Q: What does Stillinger-Weber (force field) give for ZnCd₃Se₄ (P4̄3m, #215)?
A: The ω_max(Γ) of the simulation cell is 297.4 cm^-1.

Task: estimate the PBE result for CeSnO₄ (I4₁/amd, #141).
Answer: ω_max(Γ) of the simulation cell 721.6 cm^-1, isotropic shear modulus μ (Hill approximation) 33.16 GPa, Young's modulus E in the Hill approximation 91.90 GPa, elastic stiffness coefficient c11 214.2 GPa, elastic stiffness coefficient c12 70.96 GPa and elastic stiffness coefficient c13 99.29 GPa

Q: What does r2SCAN give for Si2SnGe (P31m)?
A: The ω_max(Γ) of the simulation cell is 453.9 cm^-1 and the mixing energy relative to SiGe and SiSn in the P6̄m2 structure is 13.81 meV/atom.

Q: What does PET-OMat-S (machine-learned potential) give for SiC3 (Fmm2)?
A: The ω_max(Γ) of the simulation cell is 1050 cm^-1 and the alloy formation energy referenced to the I4/mmm phases of silicon and carbon is 305.1 meV/atom.

Q: What does r2SCAN give for K₂AgInBr₆ (Fm3̄m, #225)?
A: The ω_max(Γ) of the simulation cell is 186.2 cm^-1.

Task: estimate the r2SCAN result for Cd₆S₄TeSe (C222, #21).
Answer: ω_max(Γ) of the simulation cell 277.0 cm^-1 and mixing energy relative to Cd₃S₂Se and Cd₃S₂Te in the I4̄m2 structure 1.344 meV/atom

Q: What does PBEsol give for KRb₃Na₄Te₄ (P4̄3m, #215)?
A: The ω_max(Γ) of the simulation cell is 142.1 cm^-1, the isotropic shear modulus μ (Hill approximation) is 1.95 GPa, the Young's modulus E in the Hill approximation is 5.60 GPa and the Poisson's ratio (Voigt–Reuss–Hill average) is 0.440.

Q: What does PET-MAD-S 1.6+D3(BJ) (machine-learned potential) give for RbAgB₂F₈ (Amm2, #38)?
A: The ω_max(Γ) of the simulation cell is 1075 cm^-1.